DFT results

According to MACE-MPA-0 (machine-learned potential), the rutile germanium dioxide(110) surface (film thickness 6.3 Å) has a surface energy of 0.78 J/m2.

At the PBEsol+D3 level, Al$_{2}$NP [No. 115] (remark: doubtful: it includes the strain energy of another functional's geometry) shows a formation energy per atom of -0.89 eV per atom.

According to hybrid DFT (HSE06), a sheet of SiC [P-6m2] (2 layers) has a calculated energy gap of 2.80 eV. Experimentally, bulk SiC (4H, P63mc) has a band gap of 3.25 eV (300 K).

At the HSE06@PBE level, the Ge$_{3}$Si(11$\bar{2}$0) surface [No. 160] (11.8 Å layer with hydrogen surface passivation) shows an E$_{vac}$ − E$_{VBM}$ of 4.69 eV.